Simulation summary

We ran r2SCAN+rVV10 on Ag16Sn7MoSe16S8 [Pm] and found that its mass per unit volume is 5.59 g/cm^3, its energy above the lowest-energy combination of other phases is 82 meV atom⁻¹ and its E_coh per atom is 3.35 eV atom⁻¹.